Calculated properties

According to PBE+D3(BJ), InGaSe3 (R3m) (remark: without LO-TO splitting) has a top zone-centre optical mode of 285 cm^-1.

At the MACE-MPA-0 (machine-learned potential) level, RuNiAl2 (P4/mmm) shows a cell volume per atom of 13 A^3/atom.

At the CHGNet 0.3.0 (machine-learned potential) level, SrPbMgMoO6 (I-4) shows a cell volume per atom of 13 A^3/atom.

At the PET-OMat-S+D3(BJ) (machine-learned potential) level, a two-dimensional structure of GeCrTe3 (R-3) (2 layers) shows a cleavage energy Ecl of 0.4 J m⁻².

According to PBEsol, TaMo2 (Fmmm) has a DOS within ~0.2 eV of EF of 0.506 states/eV per atom and a ⟨vF⟩ of 7.807 10⁵ m/s.

At the revPBE+D3(BJ) level, a (11-20)-oriented surface of magnesium germanium nitride (MgGeN2) (P3m1) (6.4 Å film) shows an ionisation energy of 4.7 eV.

According to PBEsol, InGa4Al3SbAs7 (Pm) has a cell volume per atom of 24 A^3/atom.

At the r²SCAN level, a two-dimensional structure of Mo2VS4Se2 (Cm) (2 layers) (remark: doubtful) shows an E_vac − EF of 5.6 eV.

At the LAK level, nickel tungstate (NiWO4) (P2/c) shows a magnetic moment of 0.3 μB/atom.

At the PBEsol level, a (110)-oriented surface of AgCdSb (F-43m) (9.3 Å film) shows a calculated electronic band gap of 0.0 eV.

At the PET-OMat-S (machine-learned potential) level, a (010)-oriented surface of ZrTiSi2 (Pmc2_1) (10.3 Å film) shows a surface energy of 2.1 J m⁻².

According to WC, TaVN2 (P-6) (remark: doubtful: it includes the strain energy of another functional's geometry) has a heat of formation of -1.3 eV atom⁻¹.

According to PBEsol, the (001) surface of C54 TiGe2 (Fddd) (10.9 Å film) has a mean nearest-neighbor separation of 2.613 Å, a film thickness t from the outermost nuclear positions of 8.975 Å and a minimum distance between any two atoms of 2.563 Å.

According to PW91, a (11-20)-oriented surface of Cd2HgS2Te (P3m1) (4.3 Å film) (remark: doubtful: it includes the strain energy of another functional's geometry) has a surface energy of 0.2 J m⁻².

According to GFN1-xTB (tight binding), Ge6Si3C (Cm) has a cell volume per atom of 21 A^3/atom.

According to PBEsol, Zn_Ga (site 3 of 5) in Ga5AlN6 (Cm) (10% Zn) (remark: doubtful) has a net magnetic moment of the simulation cell (spin only) of 0.000 μB and a largest local magnetic moment (spin contribution) of 0.000 μB.